DFT results

When the ALD surface step N₂H₄* + Cl* → NH₂NH* + HCl* on Rh(111) with 4.0 nm⁻² of preadsorbed Cl (1.01 nm² surface supercell) is calculated with r²SCAN+rVV10//rev-vdW-DF2 (remark: the same calculation in rev-vdW-DF2 missed its lab check on clean surfaces' barriers; the slab's lower magnetic state isn't used), the activation barrier from the separately adsorbed reactants is 1.42 eV and the energy of the transition state less that on the clean surface, both relative to the gas is 0.06 eV.

We ran optB88-vdW//rev-vdW-DF2 on the conversion of surface-bound MoOCl₄ and AlH₃ into surface-bound AlH₃Cl and MoOCl₃ on Mo(110) (remark: the same calculation in rev-vdW-DF2 missed its lab check; the barrier may be far too high, as the path may not begin at the reactant's lowest pose; only an estimate, as no saddle converged) and found that its activation barrier from the separately adsorbed reactants is 0.71 eV.